## TaVSe₅ (space group I4mm, no. 107), at 4 GPa
r2SCAN results
electronic density of states near the Fermi level (within about 0.2 eV): 0.567 states/eV per atom

## La₂Co₂O₃Se₂ (space group I4/mmm, no. 139), spins ferromagnetic
PBEsol results
remark: doubtful
electronic density of states near the Fermi level (within about 0.2 eV): 0.609 states/eV per atom
spin polarization near E_F: -28.38 %

## TiVGe₂ (space group Pmm2, no. 25), +0.75% shear strain between [001] and [010]
PBEsol results
electronic density of states near the Fermi level (within about 0.2 eV): 0.669 states/eV per atom
average electron speed at the Fermi level: 3.908 10⁵ m/s

## Co₂Si (space group P6₃/mmc, no. 194)
r2SCAN results
electronic density of states near the Fermi level (within about 0.2 eV): 0.737 states/eV per atom